First-principles data

Formula  Symmetry  Case  Method  Remark  Result
Pt3Rh5  P4/mmm, #123  (1 1 0) facet, film 5.7 angstroms in thickness  r²SCAN  doubtful  density of electronic states g(E) within roughly 0.2 eV on either side of the Fermi level 1.490 states/eV per atom
AlCo3Hf2  P6_3/mmc, #194  (10-10) facet, film 8.7 angstroms in thickness  HSE06  doubtful: the cells may be in different spin or electronic states, so their differences needn't come from the stated change  density of electronic states g(E) within roughly 0.2 eV on either side of the Fermi level 0.342 states/eV per atom
PbO2  -  slab cut parallel to the (010) plane, around 15 angstroms thick, outermost oxygen swapped out for sulfur  HSE06  -  density of electronic states g(E) within roughly 0.2 eV on either side of the Fermi level 0.090 states/eV per atom
PtIr2  P-3m1, #164  (0001) facet, film 20.0 angstroms in thickness  PBEsol  -  density of electronic states g(E) within roughly 0.2 eV on either side of the Fermi level 1.297 states/eV per atom
Ga2RuSc6  P-62m, #189  (10-10) facet, film 13.2 angstroms in thickness  PBEsol  -  density of electronic states g(E) within roughly 0.2 eV on either side of the Fermi level 1.371 states/eV per atom
GaAg2SrGe  I4mm, #107  (1 0 0) facet, film 6.7 angstroms in thickness  r²SCAN  -  density of electronic states g(E) within roughly 0.2 eV on either side of the Fermi level 0.495 states/eV per atom
Mo4W3Nb2  P-3m1, #164  (10-10) facet, film 7.7 angstroms in thickness  HSE06  -  density of electronic states g(E) within roughly 0.2 eV on either side of the Fermi level 0.571 states/eV per atom
Co5Ir2  C2/m, #12  -  mTASK  -  density of electronic states g(E) within roughly 0.2 eV on either side of the Fermi level 0.629 states/eV per atom; spin polarisation near the Fermi level -59.76 %; maximum spin magnetic moment on a single atom 2.178 Bohr magnetons
Ni3Fe  R-3m  (11-20) surface, 7.4 Å film  HSE06  doubtful: the run may have ended in a false, metastable or unconverged electronic or spin state  density of electronic states g(E) within roughly 0.2 eV on either side of the Fermi level 0.248 states/eV per atom; spin polarisation near the Fermi level -14.98 %; maximum spin magnetic moment on a single atom 3.309 Bohr magnetons
Ni8W  I4/mmm, #139  (0 0 1) facet, film 7.1 angstroms in thickness  WC  -  density of electronic states g(E) within roughly 0.2 eV on either side of the Fermi level 1.597 states/eV per atom
InCu2Se2S  Cc, #9  (0 1 0) facet, film 11.7 angstroms in thickness  r²SCAN  -  density of electronic states g(E) within roughly 0.2 eV on either side of the Fermi level 0.624 states/eV per atom
Al3CuCoRh  Amm2, #38  (0 1 0) facet, film 6.2 angstroms in thickness  LDA  -  density of electronic states g(E) within roughly 0.2 eV on either side of the Fermi level 0.425 states/eV per atom
PdCo6  I4/mmm, #139  (1 0 0) facet, film 5.1 angstroms in thickness  vdW-DF  doubtful: the cells may differ in a second way, such as a distortion that only some of them made, so their differences needn't come from the stated change  density of electronic states g(E) within roughly 0.2 eV on either side of the Fermi level 1.104 states/eV per atom; spin polarisation near the Fermi level -73.04 %
InPtY2  -  slab cut parallel to the (110) plane, ~10 Å thick, indexed on the ordered crystal's axes, outermost In replaced by Cd  PBEsol  -  density of electronic states g(E) within roughly 0.2 eV on either side of the Fermi level 0.785 states/eV per atom
Mg4IrPtAl2  P-6m2  (11-20) surface, 10.8 Å film  r²SCAN+SOC  -  density of electronic states g(E) within roughly 0.2 eV on either side of the Fermi level 0.493 states/eV per atom
La3Rh2In3  P-62m  (10-10) surface, 13.2 Å film  r²SCAN+SOC  -  density of electronic states g(E) within roughly 0.2 eV on either side of the Fermi level 0.613 states/eV per atom
Al3AgNi  R3m, #160  (11-20) facet, film 4.2 angstroms in thickness  HSE12s  doubtful: the cells may differ in a second way, such as a distortion that only some of them made, so their differences needn't come from the stated change  density of electronic states g(E) within roughly 0.2 eV on either side of the Fermi level 0.480 states/eV per atom
Al4PdIr2La  R-3m, #166  (10-10) facet, film 6.1 angstroms in thickness  r²SCAN  -  density of electronic states g(E) within roughly 0.2 eV on either side of the Fermi level 0.552 states/eV per atom
BaCoSi2  -  (100) film, about 10 Å thick (on the ordered crystal's own axes), with Ca for the outermost Ba  HISS  -  density of electronic states g(E) within roughly 0.2 eV on either side of the Fermi level 0.365 states/eV per atom
CrRb2Cl4  I4/mmm, #139  (1 0 0) facet, film 9.9 angstroms in thickness  PBEsol+U  -  density of electronic states g(E) within roughly 0.2 eV on either side of the Fermi level 0.097 states/eV per atom; spin polarisation near the Fermi level 100 %; maximum spin magnetic moment on a single atom 3.904 Bohr magnetons
InCu8  I4/mmm, #139  (1 0 0) facet, film 11.6 angstroms in thickness  LDA  -  density of electronic states g(E) within roughly 0.2 eV on either side of the Fermi level 0.346 states/eV per atom
ZnFeTi4  P4/mmm, #123  (1 1 0) facet, film 6.2 angstroms in thickness  PBEsol  -  density of electronic states g(E) within roughly 0.2 eV on either side of the Fermi level 1.198 states/eV per atom; spin polarisation near the Fermi level 25.05 %; maximum spin magnetic moment on a single atom 0.644 Bohr magnetons
ZnAgZr4  P4/mmm, #123  (1 1 0) facet, film 4.6 angstroms in thickness  HISS+SOC  -  density of electronic states g(E) within roughly 0.2 eV on either side of the Fermi level 1.009 states/eV per atom
AlZn2CaSi  Imm2, #44  -  r²SCAN+D3(BJ)  -  density of electronic states g(E) within roughly 0.2 eV on either side of the Fermi level 0.194 states/eV per atom